Computed values

[r2SCAN+U] Cr₃Ta₈O₂₄ in No. 25 (remark: without scattering by electrons or spins; metallic, and in good metals electrons carry most of the heat; the lattice part leaves out scattering by electrons, so may be too high): orientation-averaged κph at room temperature with all elements monoisotopic (Boltzmann transport, r2SCAN with a Hubbard U correction) = 5.65 W m⁻¹ K⁻¹
[r2SCAN+U+rVV10] CoMoTeO₆ in No. 18 (remark: without scattering by spins): orientation-averaged κph at room temperature with all elements monoisotopic (Boltzmann transport, r2SCAN with a Hubbard U correction) = 2.62 W m⁻¹ K⁻¹, largest eigenvalue of κ_lat (r2SCAN+U, phonon BTE, T = 300 K) = 3.55 W m⁻¹ K⁻¹
[r2SCAN+U] Mg₄VO₅ in No. 12, temperature: 300 (remark: without scattering by spins): orientation-averaged κph at room temperature with all elements monoisotopic (Boltzmann transport, r2SCAN with a Hubbard U correction) = 30.30 W m⁻¹ K⁻¹, κL along a at room temperature (BTE, r2SCAN+U) = 27.54 W m⁻¹ K⁻¹, c-axis lattice thermal conductivity at room temperature from the Boltzmann transport equation with r2SCAN+U = 25.71 W m⁻¹ K⁻¹
[r2SCAN+U] Na2Mn3O7 in P-1 (remark: without scattering by spins): orientation-averaged κph at room temperature with all elements monoisotopic (Boltzmann transport, r2SCAN with a Hubbard U correction) = 7.93 W m⁻¹ K⁻¹